DFT results

Calculations on a substrate-free HfO₂ film 5 cation layers thick, cut parallel to the (101) plane of the tetragonal P42/nmc crystal (hkl in the 3.6 × 3.6 × 5.2 Å cell setting, O → 2 F substitution at a coverage of 2 per 45 Å² on each surface) with one-shot HSE06 on r2SCAN+rVV10 orbitals and geometries (remark: not checked against measurements; the bare film is only metastable; it may have no barrier to the lower form; only metastable) yield an energy change from the bare film (per O replaced by 2 F, taking up HF and giving off H2O, negative if favorable) of -2.106 eV and a change in ionisation energy from the bare film (from the bulk band edge, mean of both faces) of 1.54 eV.
Calculations on a substrate-free Hf₀.₅Zr₀.₅O₂ film 8 cation layers thick, cut parallel to the (100) plane of the tetragonal P42/nmc crystal (Miller indices referred to a 3.6 × 3.6 × 5.2 Å cell, alternating Hf and Zr planes, 4 H₂O adsorbed per 37 Å² cell on each surface) with r2SCAN on r2SCAN+rVV10 geometries (remark: the same calculation in r2SCAN+rVV10 missed its lab check; the bare film is only metastable; it may have no barrier to the lower form; only metastable) yield an energy change from the bare film (per H2O taken up, negative if favorable) of -1.256 eV.